Simulation summary

We ran transition-state theory on r²SCAN+rVV10 on the reaction HfCl4 → HfCl3* + Cl* at a full inhibitor layer of bis(dimethylamino)dimethylsilane (bound by SiMe2(NMe2)2 → SiC6H17N2* + ½ H2; 1.9 per nm²), less one molecule per cell, on bare Ru(0001) (1.57 nm² cell, gas at 10 Pa) (remark: not checked against measurements; the product can fall back, so it assumes a further step that takes 1 s; with estimated vibrations) and found that its log10 of the net rate per site in s⁻¹, ignoring competing reactions (150 °C) is -2.9, its log10 of the net rate per site in s⁻¹, ignoring competing reactions (250 °C) is -2.2 and its log10 of the net rate per site in s⁻¹, ignoring competing reactions (350 °C) is -1.8. When the reaction imidazole → N2C3H3* + H* (by N-H scission, opening one of the surface's Si-O bonds) on a-SiO2 with a surface OH coverage of 4.1 per nm² (surface cell area 1.45 nm², p = 10 Pa) is calculated with transition-state theory on ωB97M-V//r²SCAN+rVV10 (remark: r2SCAN+rVV10 missed its lab check on sticking probabilities; one patch of a glass that a learned potential made; the product can fall back, so it assumes a further step that takes 1 s; the slab has a lower form; with estimated vibrations), the log10 of the net rate per site in s⁻¹, ignoring competing reactions (150 °C) is -15.5, the log10 of the net rate per site in s⁻¹, ignoring competing reactions (250 °C) is -12.7, the log10 of the net rate per site in s⁻¹, ignoring competing reactions (350 °C) is -12.9 and the log10 of the net rate per site in s⁻¹, ignoring competing reactions (450 °C) is -13.2. We ran transition-state theory on optB88-vdW//r²SCAN+rVV10 on the reaction MoOCl4 → MoCl4* + O* at a full inhibitor layer of 3-hexyne (bound by hexyne → C6H9* + ½ H2; 3.3 per nm²) on bare Mo(110) (1.54 nm² cell, gas at 10 Pa) (remark: not checked against measurements; from a constrained structure, not a true saddle; the adsorbed precursor is ionized, so this holds only at about one per cell; the product can fall back, so it assumes a further step that takes 1 s; with estimated vibrations) and found that its log10 of the net rate per site in s⁻¹, ignoring competing reactions (250 °C) is -0.1, its log10 of the net rate per site in s⁻¹, ignoring competing reactions (400 °C) is -0.6 and its log10 of the net rate per site in s⁻¹, ignoring competing reactions (550 °C) is -2.7. We ran transition-state theory on r²SCAN+rVV10 on the reaction Ru(EtCp)(dmpd) → Ru(dmpd)* + EtCp* (Ru(EtCp)(dmpd) = (2,4-dimethylpentadienyl)(ethylcyclopentadienyl)ruthenium) on bare W(110) slab (surface cell area 1.13 nm², p = 10 Pa) (remark: this method missed its lab check on sticking probabilities; a higher saddle may lie on the way; crowded by its periodic images; the adsorbed molecule has a nearly broken bond; the saddle may be that of another motion) and found that its log10 of the net rate per site in s⁻¹, ignoring competing reactions (150 °C) is 0.6, its log10 of the net rate per site in s⁻¹, ignoring competing reactions (250 °C) is 3.2, its log10 of the net rate per site in s⁻¹, ignoring competing reactions (350 °C) is 4.0 and its log10 of the net rate per site in s⁻¹, ignoring competing reactions (450 °C) is 4.0.